Calculated properties

Task: estimate the HSE06 result for the (Al$_{\mathrm{Hf}}$–Y$_{\mathrm{Hf}}$) defect complex in o-hafnium(IV) oxide [Pca2$_{1}$] (in its lowest form at each charge) (remark: not checked against measurements).
Answer: minimum eigenvalue of the elastic dipole tensor P(q = -2), electron chemical potential at the VBM (positive for a defect that expands the host) 0.4 eV, middle eigenvalue of the elastic dipole tensor, charge state -2, E$_{F}$ at the valence band maximum (positive for lattice expansion) 3.5 eV and largest principal elastic dipole component, q = -2, Fermi level referenced to and set at the VBM (positive sign for lattice dilation) 16.2 eV

Task: estimate the PBEsol result for the band of the antisymmetric C-H stretch of CH3 bonded to N (the lower in wavenumber of 2 such; 6 modes per cell) at the reacting site after the step O-H* + HfCp(NMe2)3 → O-Hf(NMe2)3* + CpH on α-cristobalite SiO2(101) with 4.9 single silanols per nm² (1.6 nm² cell) (remark: such values missed their lab check in r2SCAN+rVV10; the product may have lower forms).
Answer: intensity-weighted centroid of the harmonic frequencies 2914 cm-1